Computed values

The etch step (*O)Si(CH3)3 + HF(g) + NH3(g) → (*O)SiF(CH3)2 + CH4(g) + NH3(g) (HF replacing CH3, with NH3 as the proton's relay) on methyl-capped low-cristobalite SiO₂(101) with 2.4 trimethylsiloxyl groups and 2.4 OH per nm² (cell area 1.63 nm²) was studied in ωB97M-V//r2SCAN+rVV10 with a CCSD(T) cluster correction (remark: not checked against measurements), where its total adsorption energy of both molecules before reaction, negative if bound equals -1.28 eV, its energy change of reaction, separated reactants to products after desorption equals -1.78 eV and its E(adsorbed products) − E(separated reactants) equals -2.43 eV.
wurtzite-type AlN with magnesium substituted on 8.33% and zirconium on 8.33% of the cation sites ((0001) film, biaxial strain ε = +3%, one Al₄₀Mg₄Zr₄N₄₈ quasirandom cell, no domain walls) was studied in r2SCAN+rVV10 (remark: this method missed its lab check), where its d33,f (clamped film, out-of-plane) equals 12.91 pm/V.